Simulation summary

## YIn2AlO6 (space group R3)
DFT-PBE results
remark: doubtful
directional harmonic mean hole mass ⟨1/mh*⟩⁻¹: 3.553 mₑ

## CdZnSe2 (space group P3m1)
DFT (LDA) results
directional harmonic mean hole mass ⟨1/mh*⟩⁻¹: 0.205 mₑ

## baddeleyite-type NbNO (space group P21/c), -1.5% biaxial strain in the (001) plane
DFT-PBE results
remark: doubtful
directional harmonic mean hole mass ⟨1/mh*⟩⁻¹: 1.382 mₑ

## InGe2SbS5, sheet, in-plane strain: +3.6%, biaxial
DFT (r2SCAN) results
remark: doubtful
directional harmonic mean hole mass ⟨1/mh*⟩⁻¹: 0.538 mₑ

## MgCdSn2P4 (space group I-4), (001) biaxial strain, ε = +1%
DFT-PBEsol results
directional harmonic mean hole mass ⟨1/mh*⟩⁻¹: 0.184 mₑ
ΔE vs. the undeformed cell: 1.097 meV per atom
mean biaxial stress (tension positive): 0.733 GPa

## Y2HfSiO7 (space group Cm)
DFT (LDA) results
remark: doubtful
directional harmonic mean hole mass ⟨1/mh*⟩⁻¹: 1.633 mₑ

## Ge2SbS2I3 (space group Cmcm), P = 0.5 GPa
DFT (LDA) results
remark: doubtful
directional harmonic mean hole mass ⟨1/mh*⟩⁻¹: 1.368 mₑ

## RbYCdN2 (space group Ima2)
DFT (LDA) results
remark: doubtful: the gap is so narrow that the bands may be inverted
directional harmonic mean hole mass ⟨1/mh*⟩⁻¹: 1.593 mₑ

## Pb2NiWO6 (space group Fm-3m)
DFT-PBEsol results
remark: doubtful
directional harmonic mean hole mass ⟨1/mh*⟩⁻¹: 0.718 mₑ

## KNa2SbI6 (space group P4/m)
DFT-PBEsol results
remark: doubtful: the gap is so narrow that the bands may be inverted
directional harmonic mean hole mass ⟨1/mh*⟩⁻¹: 1.069 mₑ

## CuAgAl2Se4 (space group I-4), +2% biaxial strain in the (001) plane, other dimensions held
DFT-PBEsol results
directional harmonic mean hole mass ⟨1/mh*⟩⁻¹: 0.321 mₑ
ΔE vs. the undeformed cell: 7.643 meV per atom
mean biaxial stress (tension positive): 2.632 GPa

## Cs6OBr4 (space group R-3c)
DFT-PBEsol results
remark: doubtful
directional harmonic mean hole mass ⟨1/mh*⟩⁻¹: 6.878 mₑ

## Mo4SSe7 (space group Pm), +2.4% uniaxial strain along [100]
GFN1-xTB (tight binding) results
remark: doubtful: it relaxed to a cell whose proportions differ from the given one's by over 8%
directional harmonic mean hole mass ⟨1/mh*⟩⁻¹: 1.240 mₑ
ΔE vs. the undeformed cell: 4.077 meV per atom
uniaxial normal stress (compression negative): 2.661 GPa

## LaYAl2O6 (space group I-42m), (001) biaxial strain, ε = -1%
optB86b-vdW results
directional harmonic mean hole mass ⟨1/mh*⟩⁻¹: 1.032 mₑ

## HfTiO4 (space group P21/m)
rev-vdW-DF2 results
remark: doubtful
directional harmonic mean hole mass ⟨1/mh*⟩⁻¹: 1.646 mₑ

## BaPbZrHfO6 (space group Pmmm)
DFT-PBEsol results
remark: doubtful
directional harmonic mean hole mass ⟨1/mh*⟩⁻¹: 1.633 mₑ